Within rev-vdW-DF2, an ordered monolayer of the thiol C12H26S (R-SH → RS* + ½ H2, R = dodecyl) on clean Co(0001) (coverage 4.76 molecules nm⁻², 1 per surface cell) (remark: not checked against measurements; uncertain by about 0.2 μB) is found to have a coating-induced spin moment change of the ferromagnetic slab of -0.7 μB per molecule.
SiHMe3 adsorbed on aminated monoclinic HfO2(001), with 3.8 bridging NH2 and 3.8 bridging OH per nm² (molecularly adsorbed at 0.95 per nm²) was studied in RPBE-D3//r2SCAN+rVV10 (remark: not checked against measurements; the surface is metastable, as it has a lower form), where its adsorption energy, negative when adsorption is favourable equals -0.57 eV.
The reaction Y-O + NH3 → Y-NH2 + H-O of one molecule with one Y-O bond in amorphous Y2Si2O7 (mean over 3 typical bonds) was studied in r2SCAN on r2SCAN+rVV10 geometries (remark: barely checked against measurements; a learned potential made the glass; probably about 0.2 eV too low, to judge by coupled cluster on molecules; the search is unsure in glasses with a metal; at some sites the attacked bond doesn't fully break), where its reaction barrier measured from the free molecule and the empty glass equals 2.72 eV.
A surface O atom (bonded to Si, and to Zr of the adsorbate; 0.4 Å below the adsorbate-free surface's top heavy atom; one of 2 alike) beside the adsorbed product of the step O-H* + O-Zr(NEtMe)3* → (O)2Zr(NEtMe)2* + HNEtMe (earlier: Zr(NEtMe)4 binds at O-H and loses NEtMe as HNEtMe) on OH-terminated amorphous SiO<sub>2</sub> (4.1 OH nm⁻²) (at a coverage of 0.69/nm²) was studied in PBEsol ΔSCF on r2SCAN+rVV10 geometries (remark: its lab check passed, but had no case like this; one small patch, and a learned potential made the glass; the surface is metastable, as it has a lower form; the product may have lower forms), where its E<sub>B</sub>(O 1s) (adsorbate-free surface E<sub>vac</sub> = 0, calibrated to one experimental line) equals 536.67 eV and its O 1s CLS relative to the substrate component equals -1.49 eV.
the gas-phase dissociation SbCl3(py)⁺ → SbCl2(py) + Cl⁺ (py: pyridine) was studied in ωB97M-V//ωB97X-D3(BJ) (remark: not checked against measurements), where its 0 K dissociation energy equals 7.80 eV.
The indium-nitrogen pair (In<sub>Ge</sub>–N<sub>Ge</sub>) in diamond-cubic germanium [Fd-3m] (at the measured lattice, charge 0, C3v symmetry, atom: the defect's N, with 3 Ge and 1 In as neighbours) was studied in r2SCAN, where its highest local vibrational mode (LVM) frequency with only this atom allowed to move equals 417 cm^-1, its ν̃_E (intermediate-stiffness axis, all other atoms fixed) equals 416 cm^-1 and its ν̃_E (softest axis, all other atoms fixed) equals 397 cm^-1.
Sn at the coincidence interface of Mo(110) with N-terminated wurtzite AlN(000-1) (one solute atom per 0.84 nm², matched at 6:5 surface cells, rotated by 19.5°, AlN strained by 1.4% and -0.6%) was studied in PBEsol (remark: not checked against measurements; an idealized interface, with no sites tried inside the AlN), where its ΔE<sub>seg</sub> for the most stable segregation site, bulk Mo substitutional reference (negative = attractive) equals -0.18 eV.
The nitrogen-vacancy pair (N<sub>i</sub>–Vac<sub>Al</sub>) in vanadium trialuminide [I4/mmm] (D0_22 phase, vacant Al 4d site) was studied in RPBE + defect scattering theory (remark: not checked against measurements; only the initial slope, as a whole at.% may add far less), where its Δρ<sub>0</sub>,avg/c in the dilute limit equals 145 μΩ cm per at.%.
Within LAK with a full core hole on r2SCAN geometries, an O atom (neighbours Ga at 1.82 Å (which has 4 O), Zn at 1.89 Å (3 O), Ga at 1.91 Å (4 O); 2.81 Å from the defect) at an O vacancy (charge 0; the missing O was bonded to 2 Ga and 1 Zn; nearest metals Zn at 1.4 Å, Ga at 1.7 Å, Ga at 3.0 Å, Ga at 3.1 Å and Ga at 3.4 Å) in amorphous Ga-Zn-O with Ga:Zn = 1:1 (remark: such values missed their lab check; a learned potential made the glass) is found to have an O K-edge XAS onset shift vs. the same atom in the defect-free structure of -0.15 eV and a shift of the intensity-weighted mean energy of the O K-edge absorption vs. the same atom with the defect absent of 0.07 eV.
the wet-etch step in which NH<sub>3</sub> in water breaks the Si–Si bond of the SiH<sub>3</sub>-SiH<sub>3</sub> model of silicon (3 extra explicit H2O, [etchant] = 1 M, direct route, no adduct) was studied in DLPNO-CCSD(T)/CBS//B3LYP-D4 plus ωB97M-V/SMD solvation (remark: this method missed its lab check; no saddle was found, so a constrained structure stands in for it), where its Gibbs free energy change ΔG on going from the separated reactants to the second TS (Si–O bond formation) at 25 °C equals 151.4 kJ mol⁻¹.
Within DD-PBE0 on HSE06 geometries, the calcium-zirconium pair (Ca<sub>Al</sub>–Zr<sub>Al</sub>) in α-alumina [R-3c] (charge +2, spin 1, about C1 symmetry, nucleus: Al with 6 O at 1.79 to 2.16 Å, 2.16 Å from the atom with the most spin) is found to have a ²⁷Al quadrupolar coupling constant of -7.07 MHz and a net unpaired spin inside the atomic Voronoi polyhedron of -0.008 electrons.
Within optB88-vdW//rev-vdW-DF2, the reaction Zr(CH3CH(CH2)CH3)CpCl2* + H* → ZrCpCl2* + CH3CH(CH3)CH3* on Al-terminated D023-ZrAl3(110) (remark: this method puts whole depositions too far uphill) is found to have a surface reaction energy ΔE, each adsorbate in its own cell of -1.00 eV.
Within RPBE ΔSCF on r2SCAN+rVV10 geometries, a Ta atom (bonded to 5 Cl, and to 4 Al of the surface) of intact adsorbed TaCl5 on clean Al(111) (at a coverage of 0.91/nm²) (remark: its lab check passed, but had no case like this; its calibration, in a metal, may not carry over; less sure for a transition metal in a compound) is found to have a Ta 4f7/2 core-level binding energy (CLBE, Fermi-level reference, aligned to one measured peak) of 23.79 eV.
The band of the symmetric stretch of H bonded to B and Mo (mixed with the antisymmetric stretch of H bonded to B and Mo; the highest in wavenumber of 3 such; one mode per cell) at the reacting site after the step BH3 → BH2* + H* on clean Mo(110) (1.1 nm² supercell) was studied in PBEsol (remark: not checked against measurements; the product may have lower forms), where its IR band intensity per simulation cell (electric field along the surface normal) equals 0.0 km/mol.
Zn and Hf co-doped wurtzite Al<sub>0.75</sub>Sc<sub>0.25</sub>N (8.33% and 8.33% of cation sites, respectively) (zero stress, one Al<sub>28</sub>Sc<sub>12</sub>Hf<sub>4</sub>Zn<sub>4</sub>N<sub>48</sub> SQS supercell, coherent switching path through the planar layered-hexagonal structure) was studied in r2SCAN (remark: the same calculation in r2SCAN+rVV10 missed its lab check; real films switch at far lower fields), where its intrinsic coercive field from max. dE/dP along the path, forward switching equals 12.7 MV/cm and its intrinsic coercive field from the maximum slope of the switching path, backward equals 12.0 MV/cm.
An In atom (with a share of the trapped electrons; neighbours O at 2.13, 2.15, 2.34 and 2.54 Å; nearest metal In at 2.93 Å; 1.7 Å from the defect) at an O vacancy holding one H (charge -1; as H on metal; the missing O was bonded to 3 In; nearest metals In at 1.7 Å, In at 1.9 Å, In at 2.3 Å, Zn at 3.0 Å and In at 3.8 Å) in amorphous In-Zn oxide (In:Zn = 5:1) was studied in r2SCAN (remark: not checked against measurements; a learned potential made the glass; it may ionize in a larger cell; metals trap two of the electrons, and in HSE06 such forms are almost never as stable as charge +1; without the cell's charged background, about 0.2 eV higher per unit of positive charge; with the core hole its sign may differ), where its initial-state In 1s core-level shift (CLS) from the mean In binding energy in the defect-free film equals 0.20 eV and its initial-state In 1s core-level shift (CLS) from the same atom's binding energy in the pristine structure equals 0.01 eV.